crystal & symmetry & system & theory & remark & change in work of separation per Mg solute atom vs. the undoped crystal, without surface relaxation [eV] & σ_max of the rigid traction–separation curve [GPa] & relative change in cohesive strength (peak traction) vs. the pure crystal [%] \\
\hline
Ir & Fm-3m & cleavage through a sheet of Mg on Ir sites in the (111) plane, 3.91 Mg per nm² or 1 per 4 primitive cells of the plane, neutral cell, cut between atomic planes 2.22 Å apart & r²SCAN & not checked against measurements & 0.00 & 40.4 & -4.8 \\